r²SCAN run on Ge_i in amorphous TiN, relaxed from the largest voids, mean over sites (remark: not checked against measurements; a learned potential made the glass; the glass settled further at some sites) finished: solution energy referenced to bulk Ge = 1.20 eV
PBE0-D3(BJ) on r2SCAN+rVV10 geometries run on amorphous-phase Y2Si2O7, one Kr atom, at one cell's lowest site, centred 2.43 Å from the nearest atom of the undisturbed glass, closest contact Kr to O 2.86 Å (remark: not checked against measurements; a learned potential made the glass; bonds of the glass change) finished: incorporation energy E_inc (free-gas reference, negative means bound) = 0.85 eV
r²SCAN run on trinickel silicide (space group Pm-3m, cubic), Cd_Ni (remark: not checked against measurements) finished: Cd impurity formation energy, referenced to bulk Cd and bulk Ni = 2.17 eV
PBEsol on r2SCAN geometries run on W2C (space group P-31m), Sn on C's site, the lowest of the inequivalent sites, rich limits set by the pure elements or spontaneous vacancies, ignoring other compounds (remark: not checked against measurements) finished: solution energy of Sn under W-rich conditions, relative to bulk Sn = 7.28 eV, solution energy of Sn under C-rich conditions, relative to bulk Sn = 7.49 eV
r²SCAN run on tantalum diboride (space group P6/mmm, hexagonal), Ni_i (remark: not checked against measurements; the ideal crystal is unstable in this method; it pushes an atom of B off its site) finished: solution energy of Ni relative to bulk Ni = 4.15 eV
PBEsol on r2SCAN geometries run on purple plague (space group Fm-3m, cubic), vanadium-for-aluminum substitution (remark: not checked against measurements) finished: V impurity formation energy, referenced to bulk V and bulk Al = 1.69 eV
PBEsol on r2SCAN geometries run on an extra Ni atom in densified amorphous SiO2, charge 0, mean over cells' lowest sites (remark: not checked against measurements; the glass is a bond-switching model; this method may prefer other sites) finished: solution energy referenced to bulk Ni = 3.31 eV, solution energy relative to a free nickel atom = -2.15 eV
PBEsol on r2SCAN geometries run on tantalum nitride (Ta5N6) (space group P6_3/mcm, hexagonal), W_i (remark: not checked against measurements) finished: solution energy of W relative to bulk W = 3.23 eV